* hexagonal YCuSi [No. 194]: PET-OMat-S (machine-learned potential) polycrystalline shear modulus in the Voigt-Reuss-Hill approximation 59.25 GPa, Young's modulus (Voigt–Reuss–Hill average) 147.1 GPa, elastic stiffness c11 200.4 GPa, elastic stiffness c12 55.37 GPa, elastic stiffness c13 65.07 GPa, elastic stiffness c33 110.5 GPa
* tetragonal Co2AuCuN [No. 123]: PET-OMat-S (machine-learned potential) (remark: not the ground state) polycrystalline shear modulus in the Voigt-Reuss-Hill approximation 70.76 GPa, Young's modulus (Voigt–Reuss–Hill average) 186.9 GPa, highest Gamma-point phonon wavenumber of the calculated cell 551.5 cm^-1, Poisson's ratio (Voigt–Reuss–Hill average) 0.321, speed of sound (longitudinal, polycrystalline) 4.869 km/s, polycrystalline shear wave velocity 2.501 km/s
* Zn5CuSiO8 [Immm]: SevenNet-0 (machine-learned potential) polycrystalline shear modulus in the Voigt-Reuss-Hill approximation 41.84 GPa, Young's modulus (Voigt–Reuss–Hill average) 114.7 GPa, Poisson's ratio (Voigt–Reuss–Hill average) 0.371, speed of sound (longitudinal, polycrystalline) 5.928 km/s, polycrystalline shear wave velocity 2.688 km/s, Debye characteristic temperature from elastic data 412.7 K
* monoclinic Au3Cu7 [No. 12]: EAM (force field) polycrystalline shear modulus in the Voigt-Reuss-Hill approximation 23.60 GPa, Young's modulus (Voigt–Reuss–Hill average) 66.07 GPa, Poisson's ratio (Voigt–Reuss–Hill average) 0.400, speed of sound (longitudinal, polycrystalline) 3.331 km/s, polycrystalline shear wave velocity 1.360 km/s, Debye characteristic temperature from elastic data 192.6 K
* tetragonal Zn2PbSe4 [No. 121], with the lattice vectors of Zn2SnSe4: SevenNet-0 (machine-learned potential) polycrystalline shear modulus in the Voigt-Reuss-Hill approximation 9.26 GPa, Young's modulus (Voigt–Reuss–Hill average) 25.44 GPa, elastic stiffness c11 43.37 GPa, elastic stiffness c12 29.41 GPa, elastic stiffness c13 29.75 GPa, elastic stiffness c33 37.52 GPa
* tetragonal V4TaIr5 [No. 123]: MACE-MPA-0 (machine-learned potential) polycrystalline shear modulus in the Voigt-Reuss-Hill approximation 116.4 GPa, Young's modulus (Voigt–Reuss–Hill average) 304.4 GPa, elastic stiffness c11 471.1 GPa, elastic stiffness c12 126.4 GPa, elastic stiffness c13 192.2 GPa, elastic stiffness c33 409.2 GPa
* tetragonal Ta4Nb5 [No. 139]: PET-OMAD-S (machine-learned potential) polycrystalline shear modulus in the Voigt-Reuss-Hill approximation 21.51 GPa, Young's modulus (Voigt–Reuss–Hill average) 61.73 GPa, elastic stiffness c11 193.5 GPa, elastic stiffness c12 141.0 GPa, elastic stiffness c13 141.5 GPa, elastic stiffness c33 193.8 GPa
* tetragonal Lu2Pd3ZnSi4 [No. 115]: hybrid DFT (HSE06) polycrystalline shear modulus in the Voigt-Reuss-Hill approximation 43.77 GPa, Young's modulus (Voigt–Reuss–Hill average) 118.4 GPa, elastic stiffness c11 189.3 GPa, elastic stiffness c12 79.85 GPa, elastic stiffness c13 125.2 GPa, elastic stiffness c33 170.5 GPa
* orthorhombic Ca3Cu2O5 [No. 71]: SevenNet-l3i5 (machine-learned potential) polycrystalline shear modulus in the Voigt-Reuss-Hill approximation 58.45 GPa, Young's modulus (Voigt–Reuss–Hill average) 149.0 GPa, Poisson's ratio (Voigt–Reuss–Hill average) 0.275, speed of sound (longitudinal, polycrystalline) 6.579 km/s, polycrystalline shear wave velocity 3.667 km/s, Debye characteristic temperature from elastic data 523.7 K
* orthorhombic WFeB2 [No. 62]: PET-OMat-S (machine-learned potential) polycrystalline shear modulus in the Voigt-Reuss-Hill approximation 182.1 GPa, Young's modulus (Voigt–Reuss–Hill average) 458.1 GPa, highest Gamma-point phonon wavenumber of the calculated cell 887.4 cm^-1, Poisson's ratio (Voigt–Reuss–Hill average) 0.258, speed of sound (longitudinal, polycrystalline) 6.888 km/s, polycrystalline shear wave velocity 3.937 km/s
* rhombohedral Hf2Mn3Ni [No. 166]: PET-OMat-S (machine-learned potential) polycrystalline shear modulus in the Voigt-Reuss-Hill approximation 66.29 GPa, Young's modulus (Voigt–Reuss–Hill average) 178.1 GPa, elastic stiffness c11 279.1 GPa, elastic stiffness c12 168.1 GPa, elastic stiffness c13 134.7 GPa, elastic stiffness c33 273.5 GPa
* monoclinic Cs4HClBr2 [No. 10]: PET-OMAD-S (machine-learned potential) polycrystalline shear modulus in the Voigt-Reuss-Hill approximation 5.68 GPa, Young's modulus (Voigt–Reuss–Hill average) 14.68 GPa, Poisson's ratio (Voigt–Reuss–Hill average) 0.291, speed of sound (longitudinal, polycrystalline) 2.303 km/s, polycrystalline shear wave velocity 1.249 km/s, Debye characteristic temperature from elastic data 119.9 K
* cubic Cs2SnF6 [No. 225]: DFT (PBEsol) polycrystalline shear modulus in the Voigt-Reuss-Hill approximation 5.75 GPa, Young's modulus (Voigt–Reuss–Hill average) 15.30 GPa, elastic stiffness c11 22.76 GPa, elastic stiffness c12 11.11 GPa, elastic stiffness c44 5.70 GPa
* orthorhombic V3MoC4 [No. 74]: MACE-MPA-0 (machine-learned potential) polycrystalline shear modulus in the Voigt-Reuss-Hill approximation 182.6 GPa, Young's modulus (Voigt–Reuss–Hill average) 465.7 GPa, highest Gamma-point phonon wavenumber of the calculated cell 610.6 cm^-1, ΔE relative to the P4/mmm configuration -4.153 meV/atom, Poisson's ratio (Voigt–Reuss–Hill average) 0.275, speed of sound (longitudinal, polycrystalline) 9.463 km/s
* tetragonal CoPt3Al12 [No. 123]: EAM (force field) polycrystalline shear modulus in the Voigt-Reuss-Hill approximation 48.51 GPa, Young's modulus (Voigt–Reuss–Hill average) 129.9 GPa, elastic stiffness c11 182.9 GPa, elastic stiffness c12 112.0 GPa, elastic stiffness c13 110.4 GPa, elastic stiffness c33 178.1 GPa
* tetragonal Mn3FePt4 [No. 123]: PET-OMat-S (machine-learned potential) (remark: not the ground state) polycrystalline shear modulus in the Voigt-Reuss-Hill approximation 74.50 GPa, Young's modulus (Voigt–Reuss–Hill average) 194.2 GPa, elastic stiffness c11 271.5 GPa, elastic stiffness c12 85.95 GPa, elastic stiffness c13 132.0 GPa, elastic stiffness c33 241.6 GPa
* MnCuCoAl [F-43m]: SevenNet-0 (machine-learned potential) polycrystalline shear modulus in the Voigt-Reuss-Hill approximation 29.14 GPa, Young's modulus (Voigt–Reuss–Hill average) 80.98 GPa, elastic stiffness c11 140.5 GPa, elastic stiffness c12 112.6 GPa, elastic stiffness c44 47.54 GPa, Poisson's ratio (Voigt–Reuss–Hill average) 0.389
* hexagonal Ta2Nb2CrN5 [No. 187]: PET-OMat-S (machine-learned potential) polycrystalline shear modulus in the Voigt-Reuss-Hill approximation 177.4 GPa, Young's modulus (Voigt–Reuss–Hill average) 444.2 GPa, elastic stiffness c11 552.6 GPa, elastic stiffness c12 169.5 GPa, elastic stiffness c13 129.5 GPa, elastic stiffness c33 733.0 GPa
* monoclinic HfSnPt2S8 [No. 10]: r2SCAN+rVV10 polycrystalline shear modulus in the Voigt-Reuss-Hill approximation 26.93 GPa, Young's modulus (Voigt–Reuss–Hill average) 66.68 GPa, Poisson's ratio (Voigt–Reuss–Hill average) 0.238
* orthorhombic SrLi2Ni [No. 63], with the lattice vectors of SrLi2Pd: PET-OMat-S (machine-learned potential) polycrystalline shear modulus in the Voigt-Reuss-Hill approximation 14.79 GPa, Young's modulus (Voigt–Reuss–Hill average) 35.32 GPa, Poisson's ratio (Voigt–Reuss–Hill average) 0.194, speed of sound (longitudinal, polycrystalline) 3.742 km/s, polycrystalline shear wave velocity 2.307 km/s, Debye characteristic temperature from elastic data 263.0 K
* hexagonal Li3Y3AgCuZn [No. 174]: PET-OMat-S (machine-learned potential) polycrystalline shear modulus in the Voigt-Reuss-Hill approximation 7.01 GPa, Young's modulus (Voigt–Reuss–Hill average) 19.93 GPa, elastic stiffness c11 50.11 GPa, elastic stiffness c12 33.04 GPa, elastic stiffness c13 42.56 GPa, elastic stiffness c33 46.64 GPa
* hexagonal NbCoSn [No. 189]: PET-OMat-S (machine-learned potential) polycrystalline shear modulus in the Voigt-Reuss-Hill approximation 41.17 GPa, Young's modulus (Voigt–Reuss–Hill average) 113.8 GPa, elastic stiffness c11 203.6 GPa, elastic stiffness c12 160.8 GPa, elastic stiffness c13 132.8 GPa, elastic stiffness c33 190.2 GPa
* TiWMn4 [F-43m]: MACE-MPA-0 (machine-learned potential) polycrystalline shear modulus in the Voigt-Reuss-Hill approximation 62.90 GPa, Young's modulus (Voigt–Reuss–Hill average) 170.9 GPa, elastic stiffness c11 274.5 GPa, elastic stiffness c12 165.1 GPa, elastic stiffness c44 69.04 GPa, Poisson's ratio (Voigt–Reuss–Hill average) 0.359
* tetragonal Li8Cu [No. 139]: PET-OMat-S (machine-learned potential) polycrystalline shear modulus in the Voigt-Reuss-Hill approximation 7.47 GPa, Young's modulus (Voigt–Reuss–Hill average) 19.62 GPa, elastic stiffness c11 29.62 GPa, elastic stiffness c12 7.86 GPa, elastic stiffness c13 14.97 GPa, elastic stiffness c33 22.64 GPa
* orthorhombic AgRhGeS4 [No. 74]: MACE-MPA-0 (machine-learned potential) polycrystalline shear modulus in the Voigt-Reuss-Hill approximation 30.47 GPa, Young's modulus (Voigt–Reuss–Hill average) 81.67 GPa, Poisson's ratio (Voigt–Reuss–Hill average) 0.340, speed of sound (longitudinal, polycrystalline) 4.984 km/s, polycrystalline shear wave velocity 2.452 km/s, Debye characteristic temperature from elastic data 305.7 K
* hexagonal MnCN2 [No. 194]: DFT (PBEsol) (remark: not the ground state) polycrystalline shear modulus in the Voigt-Reuss-Hill approximation 31.31 GPa, Young's modulus (Voigt–Reuss–Hill average) 83.58 GPa, elastic stiffness c11 109.0 GPa, elastic stiffness c12 34.99 GPa, elastic stiffness c13 63.50 GPa, elastic stiffness c33 328.6 GPa
* V2TaC2 [C2/c]: PET-OMat-S (machine-learned potential) polycrystalline shear modulus in the Voigt-Reuss-Hill approximation 124.9 GPa, Young's modulus (Voigt–Reuss–Hill average) 317.9 GPa, Poisson's ratio (Voigt–Reuss–Hill average) 0.272, speed of sound (longitudinal, polycrystalline) 6.655 km/s, polycrystalline shear wave velocity 3.722 km/s, Debye characteristic temperature from elastic data 549.6 K
* trigonal MgSnCl6 [No. 149]: PET-MAD-S 1.6 (machine-learned potential) polycrystalline shear modulus in the Voigt-Reuss-Hill approximation 22.75 GPa, Young's modulus (Voigt–Reuss–Hill average) 56.86 GPa, elastic stiffness c11 66.45 GPa, elastic stiffness c12 23.06 GPa, elastic stiffness c13 22.62 GPa, elastic stiffness c33 71.71 GPa
* tetragonal MgHgPb2As4 [No. 82], with the lattice vectors of MgHgSn2As4: GAM polycrystalline shear modulus in the Voigt-Reuss-Hill approximation 18.22 GPa, Young's modulus (Voigt–Reuss–Hill average) 48.18 GPa, elastic stiffness c11 60.37 GPa, elastic stiffness c12 37.44 GPa, elastic stiffness c13 37.84 GPa, elastic stiffness c33 59.25 GPa
* cubic Hf7AlN2 [No. 225]: PET-MAD-S 1.6 (machine-learned potential) polycrystalline shear modulus in the Voigt-Reuss-Hill approximation 80.19 GPa, Young's modulus (Voigt–Reuss–Hill average) 201.6 GPa, elastic stiffness c11 236.0 GPa, elastic stiffness c12 89.47 GPa, elastic stiffness c44 85.19 GPa, Poisson's ratio (Voigt–Reuss–Hill average) 0.257
* orthorhombic Hf3N4 [No. 62]: DFT (r2SCAN) polycrystalline shear modulus in the Voigt-Reuss-Hill approximation 108.1 GPa, Young's modulus (Voigt–Reuss–Hill average) 278.4 GPa, Poisson's ratio (Voigt–Reuss–Hill average) 0.288, speed of sound (longitudinal, polycrystalline) 5.595 km/s, polycrystalline shear wave velocity 3.052 km/s
* NiAs-type NbS: PET-OMAD-S (machine-learned potential) polycrystalline shear modulus in the Voigt-Reuss-Hill approximation 102.0 GPa, Young's modulus (Voigt–Reuss–Hill average) 256.9 GPa, elastic stiffness c11 243.9 GPa, elastic stiffness c12 120.4 GPa, elastic stiffness c13 142.6 GPa, elastic stiffness c33 329.0 GPa